Zn replacing Si near the interface of an amorphous SiO2 layer on amorphous InGaZnO4, at a depth of 2.3 Å in amorphous SiO2 from interface 1, 4-fold coordinated by O by HSE06 (remark: one site in one model; includes a wider rearrangement of the stack; involves a charge at which the stack's own anions bond to each other; not converged with the cell's size; this method missed its lab check) → ε(+2/+1) − E_VBM, a-InGaZnO4 0.90 eV, depth of the (+2/+1) defect level below the conduction band edge of amorphous InGaZnO4 1.73 eV, ε(+2/+1) − E_VBM, a-SiO2 1.43 eV, depth of the (+2/+1) defect level below the conduction band edge of amorphous SiO2 6.04 eV, ε(+1/0) − E_VBM, a-InGaZnO4 1.39 eV, depth of the (+1/0) defect level below the conduction band edge of amorphous InGaZnO4 1.23 eV